First-principles data

| Formula | Functional | Remark | log10 of the forward rate constant in s⁻¹ at 200 °C | log10 of the forward rate constant in s⁻¹ at 300 °C | log10 of the forward rate constant in s⁻¹ at 400 °C |
|---|---|---|---|---|---|
| the reaction SiCl3OCH(CH2N(CH3)2)(CH3)* → SiCl2OCH(CH2N(CH3)2)(CH3)* + Cl* on Ni/Si-terminated NiSi(111) | harmonic transition-state theory on RPBE//rev-vdW-DF2 | it probably has a faster way to split; the reactant is unbound in this method, so this means little | -0.4 | 1.9 | 3.5 |